Simulation summary

When BaFeTeO6 [#149] is calculated with PET-OMat-S+D3(BJ) (machine-learned potential), the G_VRH is 16.48 GPa, the aggregate Young's modulus Y (VRH) is 46.59 GPa, the elastic tensor component C11 is 150.2 GPa, the elastic tensor component C12 is 112.3 GPa, the elastic tensor component C13 is 54.08 GPa and the elastic tensor component C33 is 106.6 GPa.
When Sr2FeNbO6 [C2/m] is calculated with SevenNet-0 (machine-learned potential) (remark: not the ground state), the lowest ω_opt(Γ) (< 0 if imaginary) is 27.47 cm^-1.